Calculated properties

Task: estimate the HSE06 result for the V(C)–Ti(Si) complex in 4H-SiC (4H polytype, charge -1, spin 1/2, on the hexagonal site of C and the quasi-cubic site of Si, about Cs symmetry, nucleus: Si with 4 C at 1.88 to 1.89 Å, 5.18 Å from the atom with the most spin, mean of 2 alike) (remark: the isotropic part lacks core polarization).
Answer: weakest principal silicon-29 hyperfine coupling -24.9 MHz, intermediate-magnitude principal value of the ²⁹Si hyperfine tensor -25.5 MHz and largest-magnitude principal component of A(²⁹Si) -34.7 MHz

Q: What does HSE06 give for the Cᵢ–As(Si) complex in Si-I (charge 0, spin 1/2, about Cs symmetry, nucleus: Si with 3 Si at 2.31 to 2.37 Å and 1 As at 2.34 Å, 3.36 Å from the atom with the most spin, mean of 2 alike) (remark: sensitive to the k-mesh; the isotropic part lacks core polarization)?
A: The weakest principal silicon-29 hyperfine coupling is -27.5 MHz, the intermediate-magnitude principal value of the ²⁹Si hyperfine tensor is -28.2 MHz and the largest-magnitude principal component of A(²⁹Si) is -44.3 MHz.

Task: estimate the HSE06 result for C(Si) in β-Si₃N₄ (charge +1, spin 1/2, about Cs symmetry, nucleus: Si with 4 N at 1.72 to 1.73 Å, 1.72 Å from the atom with the most spin) (remark: the isotropic part lacks core polarization).
Answer: weakest principal silicon-29 hyperfine coupling 29.2 MHz, intermediate-magnitude principal value of the ²⁹Si hyperfine tensor 30.3 MHz and largest-magnitude principal component of A(²⁹Si) 31.8 MHz

Q: What does HSE06 give for interstitial H in zinc-blende SiGe in F-43m (an ordered alloy, charge 0, spin 1/2, about C3v symmetry, nucleus: Si with 4 Ge at 2.40 to 2.41 Å and 1 H at 2.54 Å, 5.92 Å from the atom with the most spin, mean of 3 alike) (remark: this charge is never the stable one; probably depends on the cell's size; sensitive to the k-mesh; the isotropic part lacks core polarization)?
A: The weakest principal silicon-29 hyperfine coupling is 1.82 MHz, the intermediate-magnitude principal value of the ²⁹Si hyperfine tensor is 2.04 MHz and the largest-magnitude principal component of A(²⁹Si) is -5.52 MHz.